Computed values

Within PW91, Zr$_{2}$CN(110) surface (P4/mmm) (t$_{film}$ = 13.8 Å) is found to have a N(E$_{F}$) of 0.255 states/eV per atom.